* FeCrBSb in Pmn2_1: PBE+D2 total magnetic moment per atom 0.97 Bohr magnetons per atom
* SnHf2GeO8 in Immm, -0.8% biaxial strain in the (001) plane: MACE-MPA-0 (machine-learned potential) mean atomic volume 11.8 Å^3/atom
* Al2Ru4NbTi in R-3m: LDA (remark: doubtful: it includes the strain energy of another functional's geometry) E_f -0.69 eV/atom
* Pt3Co3Fe2 in Pmmm: PBEsol D(E) averaged from about 0.2 eV below to about 0.2 eV above E_F 0.901 states/eV per atom, spin polarization near the Fermi level -55.30 %, maximum local spin moment 2.971 μ_B
* wurtzite InAs, -4.5% biaxial strain in the (0001) plane, other dimensions held: PBE strain energy E_s 49.83 meV/atom, ⟨σ_∥⟩ (tension positive) -6.598 GPa
* CuAl in P4/mmm, -1.5% uniaxial strain along [110]: r²SCAN (remark: doubtful: it relaxed to a cell whose proportions differ from the given one's by over 8%) calculated energy band gap 0.00 eV; vs expt.: unstrained CuAl (C2/m): band gap 0 eV (metallic, no gap)
* Cu: PBEsol D(E) averaged from about 0.2 eV below to about 0.2 eV above E_F 0.296 states/eV per atom, average Fermi velocity 10.98 10⁵ m/s, G_VRH 58.90 GPa, Young's modulus E in the Hill approximation 158.0 GPa, elastic stiffness c11 205.9 GPa, elastic stiffness c12 145.9 GPa; vs expt.: shear modulus 46 GPa (99.90% pure), Young's modulus 124 GPa (wire), C11 168 GPa (single crystal, 300 K), C12 121 GPa (fcc, single crystal, 298 K)
* W2SSe3 in P-3m1, at 1.5 GPa: GFN1-xTB (tight binding) mean atomic volume 17.9 Å^3/atom
* Ga3SbTe6 in R3m: PBE+D3(BJ) crystal density 6.703 g/cm³, ⟨d_NN⟩ 2.845 Å, lattice parameter a 4.097 Å, c lattice constant 56.06 Å, average Ga-site bond length (6 nearest neighbors) 2.866 Å
* TaTe2 in R-3m, +3% uniaxial strain along [11-20], other dimensions held: PBE+D3(BJ) ⟨d_NN⟩ 2.790 Å, smallest first-neighbour distance of tellurium 2.790 Å, maximum distance from Te to its first-shell neighbors 2.802 Å
* PbSn2Si in Pmm2, -0.75% biaxial strain in the (001) plane: LDA mean atomic volume 29.9 Å^3/atom
* NbLi3S4 in P-43m: PBEsol (remark: without LO-TO splitting) highest phonon wavenumber at q = 0 (without LO–TO splitting) 483 1/cm